Simulation summary

At the r²SCAN level, LiCu2VO4 in Pc shows an energy of formation of -1.7 eV per atom.

At the r²SCAN level, Al3NiPt2 in P-3m1, No. 164 shows an energy of formation of -0.9 eV per atom.

According to r²SCAN, Pb3TeZr5 in P6_3/mcm, No. 193 has an energy of formation of -0.5 eV per atom.

At the r²SCAN level, Zr13Co8Au6Sn13 in R3 shows an energy of formation of -0.6 eV per atom.

At the r2SCAN+rVV10 level, Cu4K2Se9Y4 in C2/m, No. 12 shows an energy of formation of -1.5 eV per atom.

According to r²SCAN, Cs3CuF5 in C2/c, No. 15 has an energy of formation of -2.5 eV per atom.

According to r2SCAN+U, FeO3Sc in Pm-3m, No. 221 has an energy of formation of -2.1 eV per atom.

According to r²SCAN, Cs3Sb7 in P63 has an energy of formation of -0.4 eV per atom.

According to r2SCAN+rVV10, Na3Ni10O20 in P-1, No. 2 has an energy of formation of -1.2 eV per atom.

At the HSE06 level, InTe2Y in R-3m, No. 166 shows an energy of formation of -1.2 eV per atom.

According to r2SCAN+U, MnO4Ru in P2/c, No. 13 has an energy of formation of -1.5 eV per atom.

At the optB86b-vdW level, Br6PdSe2 in P-1, No. 2 shows an energy of formation of -0.2 eV per atom.

At the r2SCANh level, Cl4Na2Zn in I-4, No. 82 shows an energy of formation of -1.8 eV per atom.

According to HSEsol, Cu2HfTe4Zn in P-42m, No. 111 has an energy of formation of -0.6 eV per atom.

At the optB86b-vdW level, HoIn2O6Sm in Amm2, No. 38 shows an energy of formation of -2.7 eV per atom.

At the r²SCAN level, Au2Ni3Zr in R3m, No. 160 shows an energy of formation of -0.4 eV per atom.

At the r²SCAN level, CaHg2PtSr4 in Fmmm, No. 69 shows an energy of formation of -0.6 eV per atom.

At the r²SCAN level, C2N4S2 in C2/m, No. 12 shows an energy of formation of 0.4 eV per atom.

According to r2SCAN+U, Li2O3Sn in C2/m, No. 12 has an energy of formation of -2.1 eV per atom.

At the r2SCAN+rVV10 level, OSeU in P4/nmm, No. 129 shows an energy of formation of -2.7 eV per atom.

According to r²SCAN, GeRh2V in I4/mmm, No. 139 has an energy of formation of -0.5 eV per atom.

According to r²SCAN, As2CsFeZn in P4/nmm, No. 129 has an energy of formation of -0.4 eV per atom.

According to r²SCAN, NpB4 in P4/mbm has an energy of formation of -0.6 eV per atom.

According to r²SCAN, Bi3Ga2K in P-42_1m, No. 113 has an energy of formation of -0.2 eV per atom.

According to r²SCAN, BeCu2O3 in P-4m2, No. 115 has an energy of formation of -1.5 eV per atom.

According to r2SCAN+rVV10, AsCaRb in P4/nmm, No. 129 has an energy of formation of -1.0 eV per atom.

According to r²SCAN, Cu5Li2S5 in P3m1, No. 156 (treated as non-magnetic) has an energy of formation of -0.5 eV per atom.

According to r2SCAN+rVV10, Ca3Cl6P8Si8 in C2, No. 5 has an energy of formation of -1.1 eV per atom.

According to PBE, CaFeSi2O6 in C2/c has an energy of formation of -2.5 eV per atom. Experiment gives it a formation enthalpy of -2839.9 kJ/mol (hedenbergite, 298.15 K).

At the r²SCAN level, MnReV2 in Fm-3m, No. 225 shows an energy of formation of -0.3 eV per atom.

At the r²SCAN level, CoFe2Se4 in Pban, No. 50 shows an energy of formation of -0.4 eV per atom.

At the r2SCAN+rVV10 level, HfTaNbO7 in P1 (no spin) shows an energy of formation of -3.3 eV per atom.